DFT results

When hexafluorobutadiene adsorbed on bare hexagonal La2O3(0001) (coverage 0.83 per nm², intact) is calculated with rev-vdW-DF2//r2SCAN+rVV10 (remark: not checked against measurements; at best metastable, as a reacted form is lower in r2SCAN+rVV10), the E_ads (negative for stable adsorption) is -1.54 eV.
When the etch step (*N)SiF3 + HCl(g) → *NH + SiClF3(g) (HCl breaking the last Si-N back bond; once the site has reacted with 2 HF) on a-Si3N4 surface model with 4.3 NH2 sites and 4.3 NH sites per nm² (at the Si that starts bonded to F at 1.58, F at 1.58, F at 1.58 and N at 1.67 Å, whose 1.67 Å bond breaks, 1.16 nm² cell) is calculated with RPBE//r2SCAN+rVV10 (remark: not checked against measurements; a proton is already shared or passed in the adsorbed state; one patch of a glass that a learned potential made; one site of one small amorphous model; the surface is metastable, as it has a lower form), the adsorption energy E_ads before reaction (negative = exothermic) is -0.53 eV.
We ran optB86b-vdW on r2SCAN geometries on Ga migration by the vacancy mechanism in WC in P-6m2 (on W's site, paired with a vacancy of W, rich limits set by the pure elements or spontaneous vacancies, ignoring other compounds) (remark: the same calculation in r2SCAN missed its lab check; diffusion in real samples may be far faster) and found that its Q with thermal equilibrium vacancies (W-rich limit) is 9.19 eV and its Q with thermal equilibrium vacancies (C-rich limit) is 8.70 eV.
When Mo(NH3)I2* rearrangement to Mo(NH2)(HI)I* over Mo/N-terminated β-Mo2N(001) is calculated with rev-vdW-DF2 (remark: this method puts whole depositions too far uphill), the reaction energy relative to isolated adsorbed species, without coadsorbate interactions is 1.24 eV.
When the (100) surface of BP in F-43m (18.1 Å slab, relaxed in the 1×1 cell, cut between atomic planes 1.13 Å apart, with P outermost on one side and B on the other) is calculated with r2SCAN (remark: may depend on the slab's thickness), the electron work function (on the side cut with P outermost) is 6.47 eV and the electron work function (on the side cut with B outermost) is 4.49 eV.
When an O atom (bonded to 3 Ga; 3.87 Å from the defect) at interstitial H (charge -1; as H on metal; nearest metals Ga at 1.5 Å, Ga at 2.7 Å, Ga at 2.8 Å, Ga at 2.9 Å and Ga at 3.1 Å) in amorphous ternary oxide containing indium and gallium in a mole ratio of 1 to 5 is calculated with HSE06 on r2SCAN geometries (remark: such values missed their lab check; a learned potential made the glass; usually not the lowest form at this charge), the ¹⁷O quadrupole coupling constant (C_Q) is 5.56 MHz.
When the band of the rock of CH3 bonded to three Mo (mixed with the torsion of CH3 bonded to three Mo; the lower in wavenumber of 2 such; one mode per cell) at the reacting site after the step AlMe3 → AlMe2* + Me* on pristine Mo(110) slab (1.1 nm² cell) is calculated with rev-vdW-DF2 (remark: not checked against measurements; the product may have lower forms), the IR intensity per cell with the field normal to the surface is 0.0 km/mol.
We ran r2SCAN+rVV10 on single Ga atom on unsupported 1H-phase WSe2 monolayer with one substitutional O at an upper-face Se site (where it lands from below) (remark: the spin state depends on the k-mesh) and found that its Hirshfeld spin moment of Ga is 0.01 μB and its total magnetic moment is 1 μB.